According to HSE, As2 Co2 Y1 [I4/mmm, No. 139] has an atomic volume of 15.6 Å³ per atom.

According to SevenNet-l3i5 (machine-learned potential), F1 O3 Pb2 Sc1 [P4/nmm, No. 129] (remark: without LO-TO splitting) has an ω$_{max}$(Γ) of 526 cm-1.

According to HSE, KAgPtF6 [P312] (remark: doubtful) has an average electron effective mass of 4.48 m_e.

At the PET-OMat-S (machine-learned potential) level, In1 Pt2 Ti2 [P4/mbm, No. 127] shows a ΔE$_{f}$ of -0.78 eV per atom.